r²SCAN+rVV10 gives orthorhombic Sr$_2$Sn(001) on a γ-Bi$_2$MoO$_6$(110) substrate a work of interfacial separation of 1.89 J/m^2, a shortest distance across the interface of 2.39 Å and an interface dipole potential step ΔV of -1.23 eV. r²SCAN+rVV10 gives P63/mmc InGaO3(0001) on I41/amd ZrSiO4(100) a work of interfacial separation of 1.36 J/m^2, a shortest distance across the interface of 1.87 Å and an interface dipole potential step ΔV of -1.40 eV. r²SCAN+rVV10 predicts that antifluorite Mg$_2$Si(110) on a tetragonal CuInSe$_2$(101) substrate has a work of interfacial separation of 1.15 J/m^2, a shortest distance across the interface of 2.56 Å and an interface dipole potential step ΔV of -0.95 eV. r²SCAN+rVV10 gives Sn(100) on top of β-YF3-structured YF$_3$(001) (remark: this method failed a lab check: a work of adhesion's change between two substrates) a work of separation (WoS) of 0.43 J/m^2, a min(W$_{sep}$, 2γ_metal) of 0.43 J/m^2 and a contact angle θ of 106 degrees.